Calculated properties

According to HSE, Re_Bi in rhombohedral GeBi₂Te₄ (No. 166) (1 of 8 replaced) has a calculated HOMO-LUMO energy gap ΔEHL of 0.135 eV, a net spin magnetic moment per cell of 2 μB and a maximum atom-resolved spin moment of 1.514 μB.

At the r²SCAN level, Cr_Cd in rock-salt cadmium selenide (1 of 27 replaced) (remark: doubtful: the moment doesn't fit the electron count, so bands are partly filled on this k-mesh) shows a calculated HOMO-LUMO energy gap ΔEHL of 0.000 eV.

At the GGA-PBEsol level, Ge_As in tetragonal CuGa₂AsSe₂ (No. 119) (1 of 9 replaced) shows a calculated HOMO-LUMO energy gap ΔEHL of 0.000 eV.

At the LDA level, Cd_Al in monoclinic In₂AlAs₃ (No. 8) (1 of 5 replaced) shows a calculated HOMO-LUMO energy gap ΔEHL of 0.000 eV.

At the r²SCAN level, Si substituting for N in Cu3N (Pm-3m) (11.1% Si) shows a calculated HOMO-LUMO energy gap ΔEHL of 0.000 eV.

According to HSE, Ce_La in monoclinic MgLa₂TiO₆ (No. 14) (1 of 8 replaced) has a calculated HOMO-LUMO energy gap ΔEHL of 2.596 eV, a net spin magnetic moment per cell of 1 μB and a maximum atom-resolved spin moment of 0.966 μB.

According to HSE, Fe_Cd in rhombohedral cadmium cyanamide (CdCN₂) (No. 166) (1 of 13 replaced) has a calculated HOMO-LUMO energy gap ΔEHL of 3.030 eV, a net spin magnetic moment per cell of 4 μB and a maximum atom-resolved spin moment of 3.663 μB.

According to HSE, Ni substituting for Cd in cinnabar CdTe (P3121) (16.7% Ni) (remark: doubtful: the moment doesn't fit the electron count, so bands are partly filled on this k-mesh) has a calculated HOMO-LUMO energy gap ΔEHL of 0.000 eV, a net spin magnetic moment per cell of 1.25 μB and a maximum atom-resolved spin moment of 1.074 μB.

According to DD-r²SCANH, Au_Zn (site 4 of 4) in trigonal ordered ZnS₀.₂₅Te₀.₇₅ (No. 156) (1 of 16 replaced) has a calculated HOMO-LUMO energy gap ΔEHL of 0.000 eV.

According to optB86b-vdW, trigonal YbMgSn (No. 157) (remark: 4f levels left out) has a calculated HOMO-LUMO energy gap ΔEHL of 0.000 eV.

According to r²SCAN, Ga_Sn in orthorhombic ordered Sn₀.₁₂₅Ge₀.₂₅Si₀.₆₂₅ (No. 38) (1 of 4 replaced) has a calculated HOMO-LUMO energy gap ΔEHL of 0.000 eV.

At the GGA-PBEsol level, Zn_Cu in tetragonal copper indium telluride (CuInTe₂) (No. 122) (1 of 8 replaced) shows a calculated HOMO-LUMO energy gap ΔEHL of 0.000 eV.